Po6Bi2As4Se3 (space group C2/m) | PET-MAD-S 1.6+D3(BJ) (machine-learned potential) | shear modulus (Hill average): 12.50 GPa | Young's modulus (Hill average): 31.93 GPa | highest zone-centre vibration of the computed cell: 177.1 cm⁻¹ | energy of mixing from Po2As2Se and Po2Bi2Se in the R-3m structure: 13.90 meV/atom | Poisson's ratio (Hill average): 0.278
TiSc4N4 (space group I4/m), lanthanum replacing scandium, 1 in every 16 substituted | r²SCAN (remark: doubtful) | substitution energy: 3.02 eV
Zn6Cu2Mn (space group C2/m), (010) slab, 7.6 Å thick layer | PBEsol (remark: not the ground state) | largest spin moment on one atom: 3.581 μB
Au4Pd3Y (space group C2/m), neutral native yttrium interstitial, calculated in a cell of 32 atoms | r²SCAN (remark: doubtful: a label or description may not fit the structure that was computed) | density of states within about 0.4 eV of the Fermi level: 0.372 states/eV per atom
Zr5Hf2C3N4 (space group Cm), neutral vacant nitrogen site (site 4 of 4), calculated in a cell of 42 atoms | PBEsol | density of states within about 0.4 eV of the Fermi level: 0.227 states/eV per atom
Hf3Te2 (space group I4/mmm), rhenium replacing hafnium (10-fold site), 1 in every 15 substituted | HSE06 (remark: doubtful: it includes the strain energy of another functional's geometry) | substitution energy: 0.50 eV
Ge2Te3, aluminum replacing germanium (4-fold site) in a sheet, 6.25% Al substitution | r²SCAN | density of states within about 0.4 eV of the Fermi level: 0.415 states/eV per atom
CuCaAs (space group I41md), (110) slab, 5.8 Å thick layer | LDA (remark: doubtful: it includes the strain energy of another functional's geometry) | surface energy: 1.08 J/m²
MgPt2 (space group I41/amd), Al substituting for Mg, 1 in 8 | r²SCAN | substitution energy: -0.48 eV
OsSc6Te2 (space group P-62m), phosphorus replacing tellurium, 1 in every 6 substituted | SG4 | density of states within about 0.4 eV of the Fermi level: 0.903 states/eV per atom
TaSiTe (space group P4/nmm), isolated sheet, 3-layer-thick film | HSE06+D3(BJ) | density of states within about 0.2 eV of the Fermi level: 0.330 states/eV per atom
HfZrTaSe6 (space group P3m1), Te substituting for Se (site 2 of 6), 1 in 24 | r²SCAN | density of states within about 0.4 eV of the Fermi level: 0.272 states/eV per atom